{"compound": "CaZr5N6", "space_group": "C2/m", "method": "r2SCAN", "plasma frequency [eV]": 5.64, "vF,rms [×10⁵ m/s]": 7.51, "figure of merit ρ0λ [×10⁻¹⁶ Ω m²]": 12.4, "lowest free-carrier plasma energy [eV]": 4.88, "largest principal plasma frequency [eV]": 6.45, "ρλ product along the best axis [×10⁻¹⁶ Ω m²]": 9.83}
{"compound": "ScNbNi14", "space_group": "P4/mmm", "method": "r2SCAN", "plasma frequency [eV]": 2.85, "vF,rms [×10⁵ m/s]": 1.84, "figure of merit ρ0λ [×10⁻¹⁶ Ω m²]": 16.5, "lowest free-carrier plasma energy [eV]": 2.19, "largest principal plasma frequency [eV]": 3.12, "ρλ product along the best axis [×10⁻¹⁶ Ω m²]": 14.6}
{"compound": "Ba2MnPd4As3", "space_group": "P-4m2", "method": "r2SCAN", "plasma frequency [eV]": 2.84, "vF,rms [×10⁵ m/s]": 3.52, "figure of merit ρ0λ [×10⁻¹⁶ Ω m²]": 23.9, "lowest free-carrier plasma energy [eV]": 1.88, "largest principal plasma frequency [eV]": 3.21, "ρλ product along the best axis [×10⁻¹⁶ Ω m²]": 18.6}
{"compound": "Hf3Ir2In3", "space_group": "P-62m", "method": "r2SCAN", "plasma frequency [eV]": 3.21, "vF,rms [×10⁵ m/s]": 5.12, "figure of merit ρ0λ [×10⁻¹⁶ Ω m²]": 26.7, "lowest free-carrier plasma energy [eV]": 2.08, "largest principal plasma frequency [eV]": 4.72, "ρλ product along the best axis [×10⁻¹⁶ Ω m²]": 13.3}
{"compound": "Mn2Co4GaSi", "space_group": "R-3m", "method": "r2SCAN", "plasma frequency [eV]": 3.38, "vF,rms [×10⁵ m/s]": 3.49, "figure of merit ρ0λ [×10⁻¹⁶ Ω m²]": 16.6, "lowest free-carrier plasma energy [eV]": 3.30, "largest principal plasma frequency [eV]": 3.54, "ρλ product along the best axis [×10⁻¹⁶ Ω m²]": 15.4}
{"compound": "Ti4Pd3Cu2", "space_group": "C2/m", "method": "r2SCAN", "plasma frequency [eV]": 2.62, "vF,rms [×10⁵ m/s]": 2.46, "figure of merit ρ0λ [×10⁻¹⁶ Ω m²]": 19.4, "lowest free-carrier plasma energy [eV]": 2.40, "largest principal plasma frequency [eV]": 2.80, "ρλ product along the best axis [×10⁻¹⁶ Ω m²]": 18.8}
{"compound": "LaPtAl4Ge2", "space_group": "R-3m", "method": "r2SCAN", "plasma frequency [eV]": 3.40, "vF,rms [×10⁵ m/s]": 7.06, "figure of merit ρ0λ [×10⁻¹⁶ Ω m²]": 31.9, "lowest free-carrier plasma energy [eV]": 2.33, "largest principal plasma frequency [eV]": 3.83, "ρλ product along the best axis [×10⁻¹⁶ Ω m²]": 25.3}
{"compound": "MgHfRhZn", "space_group": "F-43m", "method": "r2SCAN", "plasma frequency [eV]": 5.04, "vF,rms [×10⁵ m/s]": 5.48, "figure of merit ρ0λ [×10⁻¹⁶ Ω m²]": 10.7}
{"compound": "BaAgZnBi2", "space_group": "I-4m2", "method": "r²SCAN+rVV10", "plasma frequency [eV]": 3.67, "vF,rms [×10⁵ m/s]": 6.54, "figure of merit ρ0λ [×10⁻¹⁶ Ω m²]": 25.3, "lowest free-carrier plasma energy [eV]": 3.11, "largest principal plasma frequency [eV]": 4.59, "ρλ product along the best axis [×10⁻¹⁶ Ω m²]": 18.1}
{"compound": "LiSr2AlSi2", "space_group": "Ibam", "method": "r2SCAN", "plasma frequency [eV]": 0.49, "vF,rms [×10⁵ m/s]": 2.45, "figure of merit ρ0λ [×10⁻¹⁶ Ω m²]": 526, "lowest free-carrier plasma energy [eV]": 0.26, "largest principal plasma frequency [eV]": 0.58, "ρλ product along the best axis [×10⁻¹⁶ Ω m²]": 389}
{"compound": "Ba2RhSn2", "space_group": "C2/m", "method": "r2SCAN", "plasma frequency [eV]": 2.40, "vF,rms [×10⁵ m/s]": 3.74, "figure of merit ρ0λ [×10⁻¹⁶ Ω m²]": 35.0, "lowest free-carrier plasma energy [eV]": 1.40, "largest principal plasma frequency [eV]": 3.25, "ρλ product along the best axis [×10⁻¹⁶ Ω m²]": 19.7}
{"compound": "Y2RuPdGa4", "space_group": "Amm2", "method": "r2SCAN", "plasma frequency [eV]": 3.80, "vF,rms [×10⁵ m/s]": 3.87, "figure of merit ρ0λ [×10⁻¹⁶ Ω m²]": 14.4, "lowest free-carrier plasma energy [eV]": 3.16, "largest principal plasma frequency [eV]": 4.41, "ρλ product along the best axis [×10⁻¹⁶ Ω m²]": 11.4}